formula  space group  theory  electron mass (at 14° from [1−1−1]) [m_e]  electron mass (at 25° from the normal to the bc plane) [m_e]  electron mass (at 20° from [01−1]) [m_e]
RbSn2VBr8  P-1  r²SCAN+U+rVV10  6.8  7.9  18